- CH<sub>2</sub>N* dissociation into CH<sub>2</sub>* and N* on the Si-terminated C49-TiSi<sub>2</sub>(021) surface (a < c < b): r2SCAN+rVV10//rev-vdW-DF2 (remark: not checked against measurements) reaction energy for separately adsorbed reactants and products -0.70 eV
- amorphous SiO<sub>2</sub> with 4.1×10¹⁴ OH/cm², reaction O-H* + HfCp(NMe2)3 → O-Hf(C5H5)(NMe2)2* + HNMe2 (HfCp(NMe2)3 = (cyclopentadienyl)tris(dimethylamido)hafnium) at a full inhibitor layer of pivalic acid (bound by tBuCOOH + OH* → C5H9O2* + H2O; 2.8 per nm²), less one molecule per cell,, 1.45 nm² cell: r2SCAN+rVV10 (remark: not checked against measurements; one patch of a glass that a learned potential made; the separated products may be too high; the slab has a lower form) reaction energy to the fully separated products, referenced to the separated reactants -0.72 eV